Calculated properties

mBEEF gives Sc2VAlO6 (R3) (remark: doubtful: it includes the strain energy of another functional's geometry) a formation energy of -3.34 eV per atom.
DFT-LDA gives InSc3O6 (Cm) (remark: doubtful: it includes the strain energy of another functional's geometry) a formation energy of -3.34 eV per atom.
r²SCAN gives MgCrSi4O10 (P4/ncc) a formation energy of -2.85 eV per atom.
GGA-PBEsol predicts that MgSc3N (Cmmm) has a formation energy of -0.87 eV per atom.
BLYP gives TiNbMo3Al3 (Pmm2) (remark: doubtful: it includes the strain energy of another functional's geometry) a formation energy of -0.20 eV per atom.
PET-OMat-S (machine-learned potential) gives AuAgZn2In2 (P3m1) a formation energy of -0.03 eV per atom.
TM gives Hf3PtSe8 (P-3m1) (remark: doubtful: it includes the strain energy of another functional's geometry) a formation energy of -1.12 eV per atom.
DFT-LDA predicts that Mg2Pb2S2TeSe (Pm) has a formation energy of -0.78 eV per atom.
r2SCAN+rVV10 gives Zr2PdNi3Al2 (P3m1) (remark: doubtful: it includes the strain energy of another functional's geometry) a formation energy of -0.68 eV per atom.
SevenNet-0 (machine-learned potential) gives MgCd3ZnS3Se2 (P1) (ordered P1 structure with 45% unlike-atom pairs) a formation energy of -0.79 eV per atom.
r²SCAN gives Pt2PdNi4 (R3m) (spins ferromagnetic) (remark: doubtful: it includes the strain energy of another functional's geometry) a formation energy of 0.02 eV per atom.
r²SCAN predicts that LaHf (Pm-3m) has a formation energy of 0.42 eV per atom.
DFT-LDA predicts that Pd3NiGe4 (Pm) (remark: doubtful: it includes the strain energy of another functional's geometry) has a formation energy of -0.41 eV per atom.
r2SCAN+D3(BJ) predicts that Bi3InS6 (R3m) has a formation energy of -0.55 eV per atom.
rev-vdW-DF2 gives WSnS4 (Pmmn) a formation energy of -0.44 eV per atom.
PBEsol+D3(BJ) predicts that KLiTlBi (R3m) (remark: doubtful: it relaxed to a cell whose proportions differ from the given one's by over 8%) has a formation energy of -0.34 eV per atom.
PET-OMat-S (machine-learned potential) gives Ni5GaAs (P4/mmm) a formation energy of -0.27 eV per atom.
GGA-PBEsol predicts that Mg4ZnTe5 (R-3m) has a formation energy of -0.67 eV per atom.
HSE gives lutetium orthotantalate (I41/amd) a formation energy of -3.25 eV per atom.
rVV10 gives RbPaF6 (Cmme) a formation energy of -3.65 eV per atom.
GGA-PBEsol gives V6CuCo (Pm-3) a formation energy of -0.10 eV per atom.
r²SCAN predicts that mercuric tungstate (I41/a) has a formation energy of -1.64 eV per atom. When HgWO4 (C2/c) is measured, the formation enthalpy is -937 kJ/mol (298 K).
GGA-PBEsol predicts that LaSc3S6 (Imm2) has a formation energy of -1.91 eV per atom.
WC gives HfTiC (R3m) (remark: doubtful: it includes the strain energy of another functional's geometry) a formation energy of -0.73 eV per atom.
MACE-MPA-0 (machine-learned potential) predicts that RuPt3Al4 (P4/mmm) has a formation energy of -0.93 eV per atom.
optB88-vdW gives CuCdHgGaTe4 (I-4) (remark: doubtful: it includes the strain energy of another functional's geometry) a formation energy of -0.22 eV per atom.
PET-OMat-S (machine-learned potential) predicts that MoTa2Nb4 (C2/m) has a formation energy of -0.04 eV per atom.
PET-OMat-S (machine-learned potential) predicts that Sn4ZnTe5 (I4/mmm) has a formation energy of -0.25 eV per atom.
WC gives Al2TiN3 (Cmmm) (remark: doubtful: it includes the strain energy of another functional's geometry) a formation energy of -1.64 eV per atom.
revTPSS gives In2CdS4 (Fd-3m) a formation energy of -0.62 eV per atom.
optB88-vdW gives K2CdPb (Cmcm) a formation energy of -0.28 eV per atom.
GAM gives KIrS2 (P-3m1) a formation energy of -0.47 eV per atom.